Calculated properties

Task: estimate the r2SCAN result for an O atom (neighbours Ga at 1.87 Å (which has 5 O), Ga at 1.88 Å (3 O), In at 2.08 Å (5 O); 2.57 Å from the defect) at an O vacancy (charge 0; the missing O was bonded to 1 In and 2 Ga; nearest metals Ga at 1.6 Å, Ga at 1.6 Å, In at 2.9 Å, Ga at 3.1 Å and Zn at 3.1 Å) in amorphous phase of In-Ga-Zn-O with 1:2:1 cation stoichiometry (remark: not checked against measurements; a learned potential made the glass; with the core hole its sign may differ).
Answer: O 1s XPS binding energy shift (initial-state approximation) referenced to the mean of all O sites in the defect-free film -0.09 eV and initial-state contribution to the O 1s binding energy shift, referenced to the same atom with no defect present 0.30 eV

Task: estimate the r2SCAN result for an O atom (bonded to 3 Ga; 2.26 Å from the defect) at interstitial H (charge -1; as H on metal; nearest metals Ga at 1.6 Å, Ga at 1.9 Å, Ga at 2.6 Å, Ga at 2.9 Å and Ga at 3.0 Å) in amorphous In-Ga oxide (In:Ga = 1:5) (remark: not checked against measurements; a learned potential made the glass; usually not the lowest form at this charge; without the cell's charged background, about 0.2 eV higher per unit of positive charge; with the core hole its sign may differ).
Answer: O 1s XPS binding energy shift (initial-state approximation) referenced to the mean of all O sites in the defect-free film -0.10 eV and initial-state contribution to the O 1s binding energy shift, referenced to the same atom with no defect present -0.18 eV

Q: What does r2SCAN give for an O atom (bonded to 2 In and 1 Ga; 3.44 Å from the defect) at interstitial H (charge -1; as H on metal; nearest metals In at 1.9 Å, In at 1.9 Å, Ga at 2.3 Å, In at 3.2 Å and Ga at 3.3 Å) in amorphous indium gallium oxide with an atomic In:Ga ratio of 2:1 (remark: not checked against measurements; a learned potential made the glass; usually not the lowest form at this charge; without the cell's charged background, about 0.2 eV higher per unit of positive charge; with the core hole its sign may differ)?
A: The O 1s XPS binding energy shift (initial-state approximation) referenced to the mean of all O sites in the defect-free film is 0.09 eV and the initial-state contribution to the O 1s binding energy shift, referenced to the same atom with no defect present is 0.08 eV.

Q: What does r2SCAN give for an O atom (bonded to 3 In; 3.11 Å from the defect) at an O vacancy holding one H (charge -1; as H on metal; the missing O was bonded to 1 In and 2 Ga; nearest metals Ga at 1.8 Å, In at 2.1 Å, Ga at 2.4 Å, In at 3.0 Å and Ga at 3.6 Å) in amorphous indium gallium oxide with an atomic In:Ga ratio of 1:2 (remark: not checked against measurements; a learned potential made the glass; it may ionize in a larger cell; metals trap two of the electrons, and in HSE06 such forms are almost never as stable as charge +1; without the cell's charged background, about 0.2 eV higher per unit of positive charge; with the core hole its sign may differ)?
A: The O 1s XPS binding energy shift (initial-state approximation) referenced to the mean of all O sites in the defect-free film is -0.63 eV and the initial-state contribution to the O 1s binding energy shift, referenced to the same atom with no defect present is -0.10 eV.